Computed values

r²SCAN run on amorphous oxide of In and Zn in the atomic ratio 1:2, O atom (bonded to 3 In; 3.74 Å from the defect) at interstitial H (charge -1; as H on metal; nearest metals Zn at 1.9 Å, In at 1.9 Å, Zn at 1.9 Å, Zn at 3.2 Å and Zn at 3.2 Å) (remark: such values missed their lab check; a learned potential made the glass; usually not the lowest form at this charge; includes a lasting rearrangement of the glass) finished: quadrupole coupling C_Q of ¹⁷O = 4.25 MHz, field-gradient asymmetry η = 0.54
HSE run on ordered Hf0.5Zr0.5O2 [Cmmm], strontium on the zirconium site (remark: the host's gap may be too narrow) finished: transition level above valence band (+1/-2) = 0.69 eV, transition level below conduction band (+1/-2) = 4.67 eV
r2SCAN+rVV10 run on polar orthorhombic Pca21 phase of HfO2 codoped with nitrogen on 1.56% and hydrogen on 1.56% of the anion sites, variable-cell relaxation to zero stress, Hf32O62NH supercell finished: volume per cation site = 33.12 Å³, mean polar displacement of the anions from their fluorite sites = 0.285 Å
rev-vdW-DF2 run on amorphous SiO2 with 4.1 OH/nm², band of the umbrella of CH3 bonded to Si (mixed with the twist of CH2 bonded to C and N; 3 modes per cell) at the reacting site after the step O-H* + SiMe3(NC4H8) → O-SiMe2(NC4H8)* + CH4, supercell cross-section 1.5 nm² (remark: such values missed their lab check in r2SCAN+rVV10; one small patch, and a learned potential made the glass; the product may have lower forms) finished: harmonic wavenumber (intensity-weighted mean) = 1246 cm-1
r²SCAN run on ZB gallium arsenide, gallium vacancy defect next to silicon on the gallium site, charge -2, Cs symmetry, local vibrational mode: the highest of 3 finished: harmonic wavenumber = 386 cm-1, harmonic wavenumber (64-site cell, one k-point) = 396 cm-1, harmonic wavenumber (³⁰Si in place of ²⁸Si at the defect's Si) = 375 cm-1
optB88-vdW//rev-vdW-DF2 run on the reaction SiH3F* → SiH3* + F* on Si-terminated ZrSi2(021) (axes c < a < b) (remark: not checked against measurements) finished: reaction energy (each species adsorbed separately) = -0.99 eV
RPBE//rev-vdW-DF2 run on Ti(cyclo[CCHCHCHCHCH])(C6H6) adsorbed on Si/Ti-terminated Ti5Si3(0001) (remark: the same calculation in rev-vdW-DF2 missed its lab check; the program warned about an electronic state) finished: formation energy (against Ti(s), CH4(g) and H2(g)) = 13.27 eV
G0W0@ωB97X-D3(BJ)//ωB97X-D3(BJ) run on gaseous SbO2F, name: fluorodioxoantimony (remark: not checked against measurements) finished: binding energy of occupied level 8 (counted from the highest, with levels of like energy grouped) = 29.6 eV, binding energy of occupied level 9 (counted from the highest, with levels of like energy grouped) = 37.3 eV
r2SCAN+rVV10 run on hydroxylated bixbyite Y2O3(111) (3.1 bridging OH nm⁻²), reaction O-H* + YCp3 → O-Y(C5H5)2* + CpH (first ligand exchange), periodic surface cell, 1.94 nm² finished: zero-point correction to the activation barrier (from the adsorbed state) = -0.13 eV, zero-point correction to the transition-state energy (relative to the separated reactants) = -0.13 eV, zero-point correction to the adsorption energy before reaction = 0.00 eV, zero-point correction to the reaction energy (from the separated reactants to the separated products) = -0.05 eV
r2SCAN+rVV10 run on Pca2_1 HfO2 (101) slab in vacuum (8 cation layers), P ∥ c, 3 HF(ads) per face, 36 Å² cell (remark: not checked against measurements; the bare film is only metastable; it may have no barrier to the lower form; sensitive to the arrangement of H; only metastable) finished: change in ionisation energy from the bare film (from the bulk band edge, mean of both faces) = 0.35 eV
a mean-field microkinetic model on optB88-vdW//rev-vdW-DF2 (worse than guessing on published processes) run on thermal ALD of TiSi2 on Si/Ti-terminated C54-TiSi2(131) (axes a < b < c) from Ti(N(CH3)2)4, then Si2Cl6, then H2, doses: 10 Pa for 2 s then 100 Pa for 10 s then 100 Pa for 10 s, with 5 s purges (remark: this model missed its lab check; the model has no sink for the precursor's carbon, so any that stays limits growth; saturation is unsure, as dense layers rebuild the surface; no growth of TiSi2, with solid TiN favoured; that may be false, as this functional puts deposition too far uphill) finished: net Si growth per cycle (100 °C) = 0.00 atoms/nm², net Ti growth per cycle (100 °C) = 0.00 atoms/nm², net Si growth per cycle (200 °C) = 0.00 atoms/nm², net Ti growth per cycle (200 °C) = 0.00 atoms/nm², net Si growth per cycle (300 °C) = 0.00 atoms/nm², net Ti growth per cycle (300 °C) = 0.00 atoms/nm²
HSE run on corundum (aluminum oxide), oxygen vacancy defect next to germanium on the aluminum site, overall spin moment 1 μB when the defect charge is 0, 0 μB when it is -1 finished: transition level above valence band (0/-1) = 5.99 eV, transition level below conduction band (0/-1) = 2.12 eV
r2SCAN ΔSCF run on amorphous indium gallium zinc oxide with an atomic ratio of In:Ga:Zn = 5:1:6, In atom (with a share of the trapped electrons; neighbours O at 2.12, 2.15, 2.16, 2.22 and 2.52 Å; nearest metal Zn at 2.94 Å; 4.73 Å from the defect) at interstitial H (charge -1; as a hydroxyl; nearest metals In at 2.6 Å, In at 2.6 Å, In at 2.6 Å, Ga at 2.7 Å and Zn at 2.9 Å) (remark: not checked against measurements; a learned potential made the glass; it may ionize in a larger cell; metals trap two of the electrons, and in HSE06 such forms are almost never as stable as charge +1; includes a lasting rearrangement of the glass; without the cell's charged background, about 0.2 eV higher per unit of positive charge) finished: core-level In 3d binding-energy shift (relative to its element's mean in the defect-free film) = -0.49 eV
RPBE run on single silicon atom on the (211) face of molybdenum (remark: not checked against measurements) finished: adsorption energy from the free atom (negative if bound) = -5.596 eV
rev-vdW-DF2 on r2SCAN+rVV10 geometries run on amorphous-phase Ta3N5, reaction Ta-N + CH3OH → Ta-OCH3 + H-N of one molecule with one Ta-N bond, breaking one 1.98 Å bond, chosen for its low saddle-point energy, between an attacked Ta with 5 N ligands and a leaving N linking 3 Ta at 95° and 159° to the bond (remark: barely checked against measurements; a learned potential made the glass; other bonds change too; probably about 0.2 eV too low, to judge by coupled cluster on molecules; the search is unsure in glasses with a metal; the attacked bond doesn't fully break) finished: transition-state energy (relative to the free gas and the empty glass) = 1.31 eV
r²SCAN run on tantalum carbide [Fm-3m], cadmium diffusion by exchange with a vacancy, on the Ta sublattice, in a pair with one Ta vacancy (remark: not checked against measurements) finished: solute-vacancy binding energy (positive if they attract) = -0.05 eV
optB88-vdW//rev-vdW-DF2 run on AlI2* → AlI* + I* on the Al-terminated Ni2Al3(10-11) surface (remark: the same calculation in rev-vdW-DF2 missed its lab check) finished: activation barrier from the adsorbed reactant = 0.16 eV
HSE06 on r2SCAN geometries run on ZnTe (F-43m) with P on 6.25% of the Te sites (1.1×10²¹ cm⁻³), periodic array of neutral dopants, at the undoped r2SCAN+rVV10 lattice, no spin-orbit coupling (remark: not checked against measurements) finished: Fermi level below the valence band edge (undoped host with as many holes in rigid bands) = 0.255 eV, density of states at the Fermi level (undoped host with as many holes in rigid bands) = 6.8e+21 per eV per cm³
r2SCAN with HSE06 band edges + a polaron self-interaction correction run on cubic dysprosia, beryllium on the dysprosium site, Wyckoff 8a site, 6-fold coordinated by O, mean neighbour distance 2.28 Å (remark: the host's gap may be too narrow; the carriers probably lie mostly on the host's atoms; this method missed its lab check; 4f levels left out) finished: transition level above valence band (0/-1) = 1.48 eV, transition level below conduction band (0/-1) = 3.97 eV
r2SCAN+rVV10 run on (Ca, Mo) co-doped monoclinic ZrO2 (P21/c) with 6.25% Ca and 6.25% Mo on the cation sites, unstressed, disorder represented by a single Zr28Ca2Mo2O64 quasirandom cell finished: mean Bader charge of Ca = 1.57 e, mean Bader charge of Zr = 2.68 e, mean Bader charge of Mo = 2.85 e, mean Bader charge of O = -1.31 e
BEEF-vdW on rev-vdW-DF2 geometries run on bare Rh(111), ordered monolayer of the sulfonic acid C4H10O3S (R-SO3H → RSO3* + ½ H2, R = butyl), 4.02 molecules per nm², 1 per cell (remark: this kind of calculation missed its lab check; such changes were mostly too negative) finished: change in work function on coating = -2.47 eV
HISS run on V_O near an interface of Hf0.5Zr0.5O2/SiO2/Si(001), 1.1 Å into the amorphous Hf0.5Zr0.5O2 from interface 2, the first interface of SiO2 with Hf0.5Zr0.5O2, at a site bonded to 1 Hf + 2 Zr, Fermi level at the VBM of Si, against O2 molecules (remark: one site in one model; not checked against measurements) finished: formation energy (charge +1) = 5.83 eV, formation energy (charge 0) = 6.96 eV
RPBE//rev-vdW-DF2 run on the reaction Al(C2H5)3* → Al(C2H5)2* + C2H5* on Al-terminated RuAl(100) precovered with 1.9 chd per nm², 1.61 nm² cell, chd: 1,3-cyclohexadiene (remark: the barrier may be too high, as the path starts above the reactants' lowest state; the clean surface's cell may differ in width) finished: energy of the transition state less that on the clean surface, both relative to the gas = 0.51 eV
PW6B95-D3(BJ)//ωB97X-D3(BJ) run on gas-phase ligand exchange SiH(N(CH3)2)3 + Al(CH3)3 → SiH(CH3)(N(CH3)2)2 + Al(N(CH3)2)(CH3)2 (remark: not checked against measurements; a lower saddle may exist) finished: activation enthalpy at 298 K (from separated reactants, singlet path) = 23.7 kJ/mol